Calculated properties

Mo(PF3)6 adsorbed on Mo(110) precovered with 4.6 H per nm² (1.75 nm² cell) was studied in RPBE//rev-vdW-DF2 (remark: the same calculation in rev-vdW-DF2 missed its lab check on clean surfaces; a ligand is bound by another atom than usual), where its adsorption energy ΔE_ads (exothermic negative) equals 0.68 eV.
An ordered alloy with Ti on 1 of 16 Ru sites in ruthenium metal in P6_3/mmc, no. 194 (neutral Ru15Ti cell of symmetry P-6m2, in tension along [0001], other stresses relaxed) was studied in DFT (r2SCAN) (remark: run without spin, though a magnetic state lies lower at the highest stress), where its ε_trans (⊥ load, ⊥ [2-1-10]) at ε_axial = +1% equals -0.2 %, its ε_trans (⊥ load, ⊥ [2-1-10]) at ε_axial = +2.5% equals -0.6 %, its ε_trans (⊥ load, ⊥ [2-1-10]) at ε_axial = +5% equals -1.0 %, its ε_trans (⊥ load, ⊥ [2-1-10]) at ε_axial = +7.5% equals -1.5 %, its ε_trans (⊥ load, ⊥ [2-1-10]) at ε_axial = +10% equals -1.9 % and its ε_trans (⊥ load, ⊥ [2-1-10]) at ε_axial = +12.5% equals -2.3 %.